DFT results

Crystal, Space group, System, Theory, Remark, Result
MgPdTeO₆, P3̄1c, at 600 K, r2SCAN, -, median mean free path of heat-carrying phonons 23 nm; median group velocity of heat-carrying phonons 3.3 km/s; median relaxation time τ of the heat carriers 5.9 ps
Pb₆S₅, C2/m, -, r2SCAN+rVV10, "has imaginary modes; may be too low, without LO-TO splitting", ω_max 253 cm^-1
PdTeI₂, P1̄, electrons in the conduction band, HSE06 with spin–orbit coupling, -, absolute Seebeck coefficient S(T = 900 K) at doping level N = 1e+18 cm⁻³ -151 μV K⁻¹; absolute Seebeck coefficient S(T = 900 K) at doping level N = 1e+19 cm⁻³ -305 μV K⁻¹; absolute Seebeck coefficient S(T = 900 K) at doping level N = 1e+20 cm⁻³ -243 μV K⁻¹; absolute Seebeck coefficient S(T = 900 K) at doping level N = 1e+21 cm⁻³ -103 μV K⁻¹
Hg₂ZnSe₃, Cc, p-type carriers, HSE06 with spin–orbit coupling, -, absolute Seebeck coefficient S(T = 300 K) at doping level N = 1e+18 cm⁻³ 473 μV K⁻¹; absolute Seebeck coefficient S(T = 300 K) at doping level N = 1e+19 cm⁻³ 282 μV K⁻¹; absolute Seebeck coefficient S(T = 300 K) at doping level N = 1e+20 cm⁻³ 119 μV K⁻¹; absolute Seebeck coefficient S(T = 300 K) at doping level N = 1e+21 cm⁻³ 43 μV K⁻¹